DFT results

Sr5Al6 [P-6m2] | r2SCAN meta-GGA | formation energy -0.3 eV/atom
Ba₃GaO [No. 221] | r2SCAN+rVV10 | reflectance (450 nm) 38 % | reflectance (550 nm) 38 % | reflectance (633 nm) 39 % | reflectance (650 nm) 39 %
Ba₃Y₂O₆ [No. 55] | r2SCAN+SOC | valence spin splitting 0.00 meV | valence spin splitting coefficient α 0.00 eV Å | conduction spin splitting 0.00 meV | conduction spin splitting coefficient α 0.00 eV Å
Ba₃Pd₂Ga₃ [No. 63] | r2SCAN meta-GGA | volume 28 Å³/atom
MgAu₂F₈ [No. 12] | r2SCAN meta-GGA | r2SCAN gap without the coupling 2.10 eV
Zr₂Ti₃Ni₂ [No. 12] | r2SCAN meta-GGA | formation energy -0.2 eV/atom
YScBiSe [R3m] | r2SCAN+rVV10 | mean Bader basin volume (Y) 18.2 Å³ | mean Bader basin volume (Sc) 12.1 Å³ | mean Bader basin volume (Bi) 39.5 Å³ | mean Bader basin volume (Se) 31.9 Å³
Ba₄AgF₁₀ [No. 166] | r2SCAN meta-GGA | site moments (Ag) 0.57 μB
Y3PdZn [Fmmm] | r2SCAN meta-GGA | resistivity times mean free path along worst axis 47.6 ×10⁻¹⁶ Ω m² | spin polarisation of current -15 %
C₆H₂₄F₆N₂O₂Sn [No. 12] | r2SCAN+rVV10 | distance to the next valence band 0.00 eV
RaSr2S3 [P-3m1] | r2SCAN+rVV10 | volume 30 Å³/atom
sodium iron double molybdate (NaFeMo₂O₈) [No. 15] | r2SCAN+U | mean Bader charge (Na) 0.91 e | mean Bader charge (Fe) 2.04 e | mean Bader charge (Mo) 2.78 e | mean Bader charge (O) -1.06 e